At the r²SCAN+rVV10 on rev-vdW-DF2 geometries level, an ordered monolayer of the sulfonic acid C10H5F17O3S (R-SO3H → RSO3* + H*, R = 1H,1H,2H,2H-perfluorodecyl, H* on a surface anion) on clean Cu2O(111) (remark: this kind of calculation missed its lab check; a non-stoichiometric surface may be more stable; at one density or more, includes a rearrangement of the surface) shows a grafting density giving the lowest per-molecule energy (of 1.61, 2.15 and 3.23) of 3.23 molecules/nm².
At the BEEF-vdW on rev-vdW-DF2 geometries level, an ordered monolayer of the phosphonic acid C12H27O3P (R-PO(OH)2 → RPO3H* + ½ H2, R = dodecyl) on clean Cu(100) single-crystal surface (remark: this kind of calculation missed its lab check; at one density or more, a proton has passed between the heads, so the equation gives their average form) shows a grafting density giving the lowest per-molecule energy (of 3.94, 4.51 and 5.26) of 4.51 molecules/nm².